{"compound": "bixbyite indium oxide", "space_group": "Ia-3, cubic", "system": "Zn–Si defect pair (Zn_In–Si_In), charge +1, spin 1/2, on the In site with 6 O at a mean 2.19 Å and the In site with 6 O at a mean 2.19 Å, about C1 symmetry, nucleus: In with 6 O at 2.14 to 2.41 Å, 2.19 Å from the atom with the most spin", "method": "PBEsol on HSE06 geometries", "remark": "a lower, rearranged state exists", "CQ(¹¹⁵In) [MHz]": 201, "Voronoi spin population of the atom [electrons]": -0.001}
{"compound": "zinc-blende indium phosphide", "space_group": "F-43m, cubic", "system": "substitutional Sr on the In site (Sr_In), N_defect = 1e20 cm^-3, charge state -1, free-carrier scattering omitted", "method": "HSE06 (partly with r2SCAN force constants) + T-matrix and Boltzmann transport", "remark": "the same calculation in r2SCAN missed its lab check on dopants that give free carriers; the defect's scattering is probably a little low", "lattice thermal conductivity reduction at room temperature [%]": 67, "increase in thermal resistivity at room temperature [m K/kW]": 28}
{"compound": "hydroxylated (001) surface of monoclinic ZrO2 with 7.5 bridging OH groups per nm²", "system": "band of the O-H stretch of weakly hydrogen-bonded OH bonded to two Zr (one mode per cell) at the reacting site after the step O-H* + MoO2Cl2 → O-MoO2Cl* + HCl, supercell cross-section 1.1 nm²", "method": "GGA-PBEsol", "remark": "not checked against measurements; the product may have lower forms; rough, from few k-points", "integrated IR absorption intensity per cell, summed over both in-plane polarisations [km/mol]": 360}
{"compound": "interstitial H near the HfO2/Ga-terminated GaAs(001) interface", "system": "5.4 Å into the GaAs from interface 2, the lower cation-terminated (001) face of GaAs against HfO2, bonded to 1 As + 1 Ga at charge +1, bonded to 1 Ga at charge -1", "method": "HSE06", "remark": "one site in one model; shallow levels aren't counted; its depth differs with its charge", "stable charge state q at EF = EV (GaAs) [e]": 1, "thermodynamically stable charge state at EF = E_CBM in GaAs [e]": -1}
{"compound": "amorphous gallium zinc oxide with an atomic Ga:Zn ratio of 1:2", "system": "O atom (bonded to 3 Ga; 2.47 Å from the defect) at an O vacancy holding one H (charge -1; as H on metal; the missing O was bonded to 1 Ga and 2 Zn; nearest metals Zn at 1.3 Å, Zn at 2.0 Å, Ga at 2.7 Å, Ga at 3.2 Å and Ga at 3.4 Å)", "method": "LAK on r2SCAN geometries", "remark": "such values missed their lab check; a learned potential made the glass; metals trap two of the electrons, and in HSE06 such forms are almost never as stable as charge +1", "¹⁷O NMR quadrupolar coupling parameter C_Q [MHz]": 6.18}
{"compound": "amorphous gallium zinc oxide with an atomic Ga:Zn ratio of 2:1", "system": "O atom (neighbours Ga at 1.87 Å (which has 4 O), Ga at 1.87 Å (4 O), Zn at 1.92 Å (4 O); 3.9 Å from the defect) at an O vacancy (charge 0; the missing O was bonded to 3 Ga; nearest metals Ga at 1.4 Å, Ga at 2.2 Å, Ga at 2.8 Å, Zn at 3.3 Å and Ga at 3.3 Å)", "method": "r2SCAN with half a core hole", "remark": "such values missed their lab check; a learned potential made the glass", "oxygen K-edge absorption threshold shift ΔE relative to the same atom in the absence of the defect [eV]": 0.44, "defect-induced shift of the same atom's O K-edge absorption centroid [eV]": 0.05}
{"compound": "HMe-amd adsorbed on Al/Cu-terminated θ-CuAl2(101)", "system": "HMe-amd: N,N'-dimethylacetamidine", "method": "rev-vdW-DF2", "remark": "this method missed its lab check", "adsorption energy (negative values indicate binding) [eV]": -1.49, "ΔE_form with CH4, NH3 and H2 gases as the energy reference [eV]": 3.06}
{"compound": "O vacancy near the interface of the (001) face of monoclinic ZrO2 on amorphous SiO2", "system": "z = 6.2 Å into a-SiO2 (z = 0 at interface 2), bonding neighbors: 2 Si", "method": "TASK", "remark": "one site in one model; a metastable level in HSE06; includes a wider rearrangement of the stack; not converged with the cell's size; the same calculation in HSE06 missed its lab check", "height of the +2/+1 charge-state transition level above the valence band maximum of monoclinic ZrO2 [eV]": 2.77}
{"compound": "an O vacancy with added F near the interface of amorphous Al2O3 on β-Ga2O3(-201)", "system": "0.7 Å into the amorphous Al2O3 from interface 2", "method": "HSE06", "remark": "one site in one model; a lower structure may be missing; not checked against measurements", "passivation reaction energy (negative if exothermic) exchanging atoms with F2 molecules (Fermi level at mid-gap of β-Ga2O3) [eV]": -3.70, "passivation reaction energy (negative if exothermic) from HF, releasing 1/2 H2 (Fermi level at mid-gap of β-Ga2O3) [eV]": -0.80}
{"compound": "a Si dangling bond (backed by two Si and one O) with added F near the interface of HfSiO4 on Si(001)", "system": "0.7 Å into the Si from interface 1, the upper (001) face of Si against HfSiO4", "method": "HSE06", "remark": "one site in one model; the site was built around H, so may be tight; a lower structure may be missing; not checked against measurements", "binding energy (positive = bound) relative to interstitial F located 8.0 Å into the Si, with the Fermi level at the Si valence band maximum [eV]": 2.50, "fluorine binding energy relative to its interstitial position 8.0 Å into the silicon (Fermi energy at the centre of the Si band gap, positive if favourable) [eV]": 3.42, "binding energy relative to interstitial F at a depth of 8.0 Å in the Si (positive if bound) with the Fermi level at the Si conduction band minimum [eV]": 3.34}
{"compound": "zinc-doped zinc blende BeO, 41.7 at.% on the cation sublattice", "system": "unstressed, disorder represented by a single Be28Zn20O48 quasirandom cell", "method": "HSE06 on r2SCAN+rVV10 geometries", "remark": "this method missed its lab check", "calculated bandgap (counting any defect levels) [eV]": 4.7}
{"compound": "Al diffusion along the Σ5 (001) twist grain boundary in bcc Mo", "method": "r²SCAN", "remark": "this method missed its lab check", "migration energy of the Al–vacancy pair on Mo sites along [310] [eV]": 1.18, "migration energy of the Al–vacancy pair on Mo sites along [-130] [eV]": 1.18, "Al interstitial(cy) migration barrier along [310] [eV]": 1.56, "Al interstitial(cy) migration barrier along [-130] [eV]": 1.56}
{"compound": "the aqueous oxidation of the Ge-H bond of Ge(GeH3)3-H (a cluster model of germanium) by H2O2 with NH3", "system": "3 further explicit waters, etchant at 1 mol/L, its parts already together, one-step oxidation", "method": "LC-ωPBE-D3(BJ)/SMD//B3LYP-D4", "remark": "this method missed its lab check; ωB97M-V's barriers for Ge and SiGe are far above those from measured etch rates", "ΔG‡ at 25 °C (maximum rise in G from the reactants or any prior minimum) [kJ/mol]": 165.1, "decadic logarithm of the Eyring–Polanyi rate per bond in s⁻¹ at 25 °C with the pre-formed etchant complex at 1 mol dm⁻³": -16.1}
{"compound": "the gas-phase protolysis SiH2ClOH + H2O → SiH2(OH)2 + HCl", "method": "PBE0-D3(BJ)//ωB97X-D3(BJ)", "molar reaction enthalpy ΔrH at T = 298 K [kJ/mol]": -1.0}
{"compound": "clean Cu2O(111) surface", "system": "surface Cu atom (bonded to O; 2.9 Å below the adsorbate-free surface's top heavy atom; one of 3 alike) beside reacted AlMe2(OiPr) (split into C4H10AlO (on Cu and O) and CH3 (on O)), adsorbed at a surface density of 0.81 × 10¹⁴ per cm²", "method": "HSE06 ΔSCF on r2SCAN+rVV10 geometries", "remark": "its lab check passed, but had no case like this; another termination may be more stable; the surface is metastable, as it has a lower form; includes a rearrangement of the slab; its calibration, in a metal, may not carry over; other products may be lower; less sure for a transition metal in a compound", "BE(Cu 2p3/2) relative to E_vac of the surface prior to adsorption (single-line experimental calibration) [eV]": 937.69}
{"compound": "α-alumina", "space_group": "R-3c, rhombohedral", "system": "N–C defect pair (N_O–C_O), charge +1, C1 symmetry, local vibrational mode: the only one, mainly a stretch of N-C", "method": "r²SCAN", "remark": "its lab check passed, but had no case like this; the ground state's spin is unsure", "¹²C→¹³C isotope shift of the harmonic frequency for the defect's C atom [cm-1]": -26.8, "isotopic shift in harmonic frequency on replacing the defect's ¹⁴N with ¹⁵N [cm-1]": -16.9}
{"compound": "Si0.5Ge0.5(100)-(2×1), with one H on each dimer atom", "system": "band of the rock of CH3 bonded to N (mixed with the rock of CH3 bonded to C; the higher in wavenumber of 2 such; 3 modes per cell) at the reacting site after the step Si-H* + Hf(NEtMe)4 → Si-Hf(NEtMe)3* + HNEtMe, 1.2 nm² cell", "method": "r2SCAN+rVV10", "remark": "one random arrangement of the alloy; the product may have lower forms", "participation of the named motion in the band [%]": 30}
{"compound": "4H-silicon carbide", "space_group": "P63mc, hexagonal", "system": "substitutional Os on the Si site (Os_Si), 4H polytype, charge +1, spin 1/2, on the quasi-cubic site of Si, about Cs symmetry, nucleus: Si with 4 C at 1.87 to 1.90 Å, 3.14 Å from the atom with the most spin, mean of 2 alike", "method": "r2SCAN on HSE06 geometries", "Voronoi spin population of the atom [electrons]": 0.016}
{"compound": "Ru", "space_group": "P63/mmc", "system": "in shear on (10-11) along [-12-10], other stresses relaxed", "method": "GGA-PBEsol", "shear stress based on instantaneous area at a shear strain γ of 1.4% [GPa]": 2.91, "shear stress based on instantaneous area at a shear strain γ of 3.5% [GPa]": 7.26, "shear stress based on instantaneous area at a shear strain γ of 7% [GPa]": 14.1, "shear stress based on instantaneous area at a shear strain γ of 10.5% [GPa]": 19.7}
{"compound": "gaseous CoCp(py)", "system": "name: (cyclopentadienyl)(pyridine)cobalt", "method": "binary-encounter-Bethe (BEB) theory on Hartree-Fock orbitals with an ωB97M-V threshold", "remark": "not checked against measurements", "Maxwell-averaged electron ionisation rate coefficient ⟨σv⟩ at Te = 2 eV [m³/s]": 1.8e-15, "Maxwell-averaged electron ionisation rate coefficient ⟨σv⟩ at Te = 3 eV [m³/s]": 8.9e-15, "Maxwell-averaged electron ionisation rate coefficient ⟨σv⟩ at Te = 5 eV [m³/s]": 4.2e-14, "Maxwell-averaged electron ionisation rate coefficient ⟨σv⟩ at Te = 10 eV [m³/s]": 1.9e-13}
{"compound": "zirconium trialuminide", "space_group": "I4/mmm, tetragonal", "system": "freestanding 1.94 nm thick membrane with (001) surface orientation, made, D0₂₃ structure, 13 atomic layers, Al-terminated on both faces with the cut 2.14 Å above the next Al/Zr layer, 300 K, current along [010]", "method": "PBEsol + non-self-consistent spin-orbit coupling on rescaled r2SCAN geometries", "remark": "not checked against measurements", "ballistic conductance divided by width (Gb/W) [G₀/nm]": 12.4, "G_ballistic/A [×10¹⁵ S/m²]": 0.498, "ballistic conductance per unit area relative to bulk": 1.13, "electrical conductivity normalized to the bulk value for the same constant relaxation time": 1.01}
{"compound": "glassy La2Si2O7", "system": "one triplet O2 molecule", "method": "rev-vdW-DF2 on r2SCAN+rVV10 geometries", "remark": "not checked against measurements; a learned potential made the glass; the search can miss sites where the gas takes an electron or reacts; in some cells one of the path's saddles is unconfirmed, so the barrier may be too low, or a lower path may be missing, or the barrier is only a lower bound for its path", "median of ETS − E_gas for permeation over 5 cells (TS: highest point of the easiest path through the glass, gas: free-gas reference state) [eV]": 1.80, "overall diffusion barrier along the optimal minimum-energy path (MEP) through the glass, referenced to the lowest-energy site (5-cell median) [eV]": 1.66}
{"compound": "glassy HfAl2O5", "system": "one Ar atom, at one cell's bottleneck, in a ring of 4 Al, 1 Hf and 5 O atoms, centred 1.89 Å from the nearest atom of the undisturbed glass, closest contact Ar to Al 2.35 Å, at the transition state", "method": "r2SCAN+rVV10", "remark": "a learned potential made the glass; bonds of the glass change; one of the path's saddles is unconfirmed, so the barrier may be too low", "net Bader charge of the argon atom [e]": -0.11, "maximum atomic displacement of the glass [Å]": 1.92, "deformation energy of the glass [eV]": 2.06, "strain energy remaining after removal of the gas [eV]": 0.43}
{"compound": "Si (Fd-3m) with Ti on 1.56% of the Si sites (7.7×10²⁰ cm⁻³)", "system": "periodic array of neutral dopants, at the undoped r2SCAN lattice, no spin-orbit coupling", "method": "LAK on r2SCAN geometries", "remark": "not checked against measurements", "number of free carriers per dopant atom in the host bands": 0.00}
{"compound": "wurtzite GaN with In on 16.7% of the cation sites", "system": "(0001) film at +3% biaxial strain, one quasi-random Ga40In8N48 cell, uniform polarization reversal through the layered hexagonal structure", "method": "LDA", "remark": "the same calculation in r2SCAN+rVV10 missed its lab check; real films switch at far lower fields", "intrinsic coercive field from the maximum slope of the switching path, forward [MV/cm]": 33.5, "intrinsic coercive field from the maximum slope of the switching path, backward [MV/cm]": 33.4}
{"compound": "InGaZnO4", "space_group": "P2/m", "system": "Os on Ga's site, Ga and Zn ordered in rows, charge 0, spin 3/2, about Cs symmetry, nucleus: O with 2 Zn at 1.96 Å, 1 Ga at 2.00 Å and 1 Os at 2.22 Å, 2.22 Å from the atom with the most spin", "method": "r2SCAN on HSE06 geometries", "remark": "in a test radical the isotropic part was over 25% off the all-electron value", "a_iso(¹⁷O) [MHz]": -42.1, "¹⁷O anisotropic HFCC A_aniso (A∥ = A_iso + 2A_aniso) [MHz]": -4.79}
{"compound": "solid Cr(C7H5N)2 (C7H5N has SMILES N#Cc1ccccc1)", "system": "molecular solid, space group: P21/c, formula units per primitive cell: 4", "method": "rev-vdW-DF2", "remark": "this method missed its lab check on differences between like compounds; this functional's sublimation energies depend on the pseudopotentials", "sublimation energy excluding zero-point and thermal contributions [kJ/mol]": 129.2, "enthalpy of sublimation at 298 K [kJ/mol]": 123.5, "negative of the intermolecular lattice energy [kJ/mol]": 145.2, "energy change on relaxing an isolated molecule from its crystal geometry [kJ/mol]": -16.0}
{"compound": "interstitial Ti in amorphous HfAl2O5", "system": "in charge state +4, mean value across supercells", "method": "r²SCAN", "remark": "a learned potential made the glass", "Bader charge of Ti in the initial state of the migration [e]": 2.29, "initial-state total magnetic moment for migration [μB]": 0.0, "distance from Ti to its nearest atom at the start of migration [Å]": 1.79, "host strain energy at the start of the migration path [eV]": 8.21}
{"compound": "Ca2Pt2Cd", "space_group": "Immm, orthorhombic", "system": "(011) surface orientation, in-plane transport direction orthogonal to [100], no grain boundaries, purely diffuse surface scattering", "method": "r2SCAN + a Boltzmann size-effect model", "remark": "not checked against measurements; its bulk resistivity comes from a calculation that missed its lab check", "ρ_film (5 nm, 295 K) [uOhm cm]": 32.4, "ρ_film (10 nm, 295 K) [uOhm cm]": 23.1, "ρ_film (20 nm, 295 K) [uOhm cm]": 17.9}
{"compound": "amorphous 2:1:3 indium-gallium-zinc oxide", "system": "Zn atom (bonded to 4 O; 2.31 Å from the defect) at an O vacancy holding two H (charge +2; as one H on metal and a hydroxyl; the missing O was bonded to 4 In; nearest metals In at 2.2 Å, In at 2.2 Å, In at 2.5 Å, Zn at 3.0 Å and In at 3.1 Å)", "method": "r²SCAN", "remark": "not checked against measurements; a learned potential made the glass; includes a lasting rearrangement of the glass; without the cell's charged background, about 0.2 eV higher per unit of positive charge; with the core hole its sign may differ", "initial-state zinc 1s core-electron binding energy minus its mean value in the film without defects [eV]": -0.04, "initial-state Zn 1s core-level binding energy shift relative to the same atom in the defect-free structure [eV]": 0.04}
{"compound": "amorphous indium gallium oxide with an atomic In:Ga ratio of 2:1", "system": "O atom (bonded to 3 In and 1 Ga; 3.43 Å from the defect) at an O vacancy holding one H (charge +1; as H on metal; the missing O was bonded to 4 In; nearest metals In at 2.2 Å, In at 2.2 Å, In at 2.5 Å, In at 2.6 Å and Ga at 3.6 Å)", "method": "r²SCAN", "remark": "not checked against measurements; a learned potential made the glass; without the cell's charged background, about 0.2 eV higher per unit of positive charge; with the core hole its sign may differ", "initial-state oxygen 1s core-electron binding energy minus its mean value in the film without defects [eV]": -0.18, "initial-state O 1s core-level binding energy shift relative to the same atom in the defect-free structure [eV]": 0.03}
{"compound": "(0001)-oriented β-Si3N4 with 6.0 OH and 6.0 NH surface species per nm²", "system": "gain peak (mostly the O-H stretch of OH bonded to Si) in the infrared difference spectrum (after less before, reacting groups only, field normal to the surface, 20 cm-1 line width) of the step O-H* + HfCl4 → O-HfCl3* + HCl, supercell cross-section 1.5 nm²", "method": "r2SCAN+rVV10", "remark": "such values missed their lab check in r2SCAN+rVV10; the product may have lower forms", "harmonic vibrational wavenumber ν̃ [cm-1]": 3807}